Computed values

zinc-blende gallium nitride
functional: r2SCAN meta-GGA
electronic permittivity: 5.50
ionic permittivity: 4.44
refractive index: 2.35
birefringence: 0.000
reflectance below the gap: 0.162
electronic polarisability: 3.26 Å³ per formula unit
experiment: electronic permittivity = 5.35 (zinc blende, single crystal, 300 K), refractive index = 2.5 (zincblende, at 413 nm)

AlB6O18ScSr6 (R-3), n-type carriers
functional: r2SCAN + spin-orbit coupling
remark: The electrons are so heavy that they may hop rather than move in bands, which the calculation assumes
Seebeck coefficient at 300 K (doping 1e+18 per cm³): -791 μV/K
Seebeck coefficient at 300 K (doping 1e+19 per cm³): -593 μV/K
Seebeck coefficient at 300 K (doping 1e+20 per cm³): -394 μV/K
Seebeck coefficient at 300 K (doping 1e+21 per cm³): -189 μV/K

Au3Cs5H (I4/mcm)
functional: r2SCAN meta-GGA
highest phonon frequency: 629 cm-1
mean phonon frequency: 99 cm-1
Debye temperature of the mean phonon frequency: 190 K
widest phonon gap: 441 cm-1
zero point energy: 18.4 meV/atom
isochoric specific heat at 298 K: 0.169 J/(g K)

Ag2ZnAlF7 (Imma)
functional: r2SCAN meta-GGA
energy above hull: 1 meV/atom
cohesive energy: 4.10 eV/atom
density: 5.28 g/cm³

ThNBr (thorium nitride bromide) (P4/nmm), n-type carriers
functional: r2SCAN + spin-orbit coupling
Seebeck coefficient at 600 K (doping 1e+18 per cm³): -543 μV/K
Seebeck coefficient at 600 K (doping 1e+19 per cm³): -346 μV/K
Seebeck coefficient at 600 K (doping 1e+20 per cm³): -163 μV/K
Seebeck coefficient at 600 K (doping 1e+21 per cm³): -41 μV/K

BaFMnP (P4/nmm)
functional: r2SCAN meta-GGA
net moment: 0.00 μB/atom

Sr2SiO4 (strontium orthosilicate) (Fddd), p-type conduction
functional: r2SCAN + spin-orbit coupling
highest power factor over relaxation time (300 K): 17 ×10¹⁰ W/(m K² s)
highest power factor over relaxation time (600 K): 22 ×10¹⁰ W/(m K² s)
highest power factor over relaxation time (900 K): 23 ×10¹⁰ W/(m K² s)

Ca2O6PtSc (P21/c)
functional: r2SCAN meta-GGA
remark: may be too low, without LO-TO splitting
highest phonon frequency: 739 cm-1

Ag3VS4 (Pmn21)
functional: r2SCAN meta-GGA
remark: without LO-TO splitting
top optical phonon: 473 cm-1

Ba2OSb2Zn2 (P63/mmc), p-type conduction
functional: HSE06 + spin-orbit coupling
Seebeck coefficient at 900 K (doping 1e+18 per cm³): 433 μV/K
Seebeck coefficient at 900 K (doping 1e+19 per cm³): 307 μV/K
Seebeck coefficient at 900 K (doping 1e+20 per cm³): 153 μV/K

KNa3O5W (C2/m)
functional: r2SCAN meta-GGA
electronic permittivity: 2.76
ionic permittivity: 5.53
refractive index: 1.66
birefringence: 0.112
reflectance below the gap: 0.062
electronic polarisability: 12.9 Å³ per formula unit

As4S3Se2 (C2/c)
functional: r2SCAN+rVV10
remark: has imaginary modes; without LO-TO splitting
top optical phonon: 372 cm-1

InLaS3 (Pnma), at 300 K
functional: r2SCAN meta-GGA
frequency below which heat is carried (50%): 50 cm-1
frequency below which heat is carried (90%): 138 cm-1

BiScSe3 (R3m)
functional: HSE06 + spin-orbit coupling
undoped carriers of each sign (300 K): 3.4e+13 per cm³
undoped carriers of each sign (600 K): 4.8e+16 per cm³
undoped carriers of each sign (900 K): 7.6e+17 per cm³

V2O5 (Pnma)
functional: r2SCAN+rVV10
isochoric specific heat at 298 K: 0.679 J/(g K)

CF2Sc2 (P-3m1), at 600 K
functional: r2SCAN+rVV10
median speed (heat carriers along the worst direction): 2.4 km/s
median lifetime (heat carriers along the worst direction): 1.0 ps

ThOSe (thorium oxyselenide) (P4/nmm)
functional: HSE06 + spin-orbit coupling
undoped conductivity over relaxation time (a, 900 K): 0.00099 ×10¹⁸ per Ω m s
undoped conductivity over relaxation time (c, 900 K): 0.00042 ×10¹⁸ per Ω m s

HfZr2Ni3PdAs4 (Pm), electrons
functional: HSE06 + spin-orbit coupling
Seebeck coefficient at 600 K (doping 1e+18 per cm³): 4 μV/K
Seebeck coefficient at 600 K (doping 1e+19 per cm³): 4 μV/K
Seebeck coefficient at 600 K (doping 1e+20 per cm³): 0 μV/K
Seebeck coefficient at 600 K (doping 1e+21 per cm³): -30 μV/K

kesterite AgCuSe4SnZn
functional: r2SCAN + spin-orbit coupling
remark: The undoped crystal's own electrons and holes change the coefficient by 10 μV/K or more up to 10¹⁸ per cm³ at 300 K, up to 10¹⁹ at 600 K and up to 10²⁰ at 900 K, and the second set's often at heavier doping and lower temperature too. Those values, of which some even have their sign reversed, hang on the gap, and on giving electrons and holes the same relaxation time. r2SCAN usually makes a gap too narrow. HSE06 gives these bands a gap of 0.75 eV
undoped conductivity over relaxation time (300 K): 0.12 ×10¹⁸ per Ω m s
undoped conductivity over relaxation time (600 K): 0.77 ×10¹⁸ per Ω m s
undoped conductivity over relaxation time (900 K): 1.9 ×10¹⁸ per Ω m s

CaCN2 (calcium cyanamide) (R-3m), p-type conduction
functional: r2SCAN + spin-orbit coupling
Seebeck coefficient at 300 K (doping 1e+18 per cm³): 578 μV/K
Seebeck coefficient at 300 K (doping 1e+19 per cm³): 381 μV/K
Seebeck coefficient at 300 K (doping 1e+20 per cm³): 194 μV/K
Seebeck coefficient at 300 K (doping 1e+21 per cm³): 61 μV/K

2H-zinc sulfide, Zn 2p3/2 core level
functional: HSE06 hybrid DFT
binding energy from the valence band top: 1017.87 eV

Ca8Sb6Sr (R-3), n-type carriers
functional: r2SCAN + spin-orbit coupling
Seebeck coefficient at 900 K (doping 1e+18 per cm³): -704 μV/K
Seebeck coefficient at 900 K (doping 1e+19 per cm³): -513 μV/K
Seebeck coefficient at 900 K (doping 1e+20 per cm³): -316 μV/K
Seebeck coefficient at 900 K (doping 1e+21 per cm³): -129 μV/K

AgBrF8Rb2 (Immm)
functional: r2SCAN meta-GGA
highest phonon frequency: 623 cm-1
highest longitudinal phonon frequency at gamma: 623 cm-1
mean phonon frequency: 220 cm-1
Debye temperature of the mean phonon frequency: 422 K
widest phonon gap: 64 cm-1
zero point energy: 40.9 meV/atom

AlH6Nd (R-3m)
functional: r2SCAN meta-GGA
remark: 4f levels left out
calculated band gap: 2.52 eV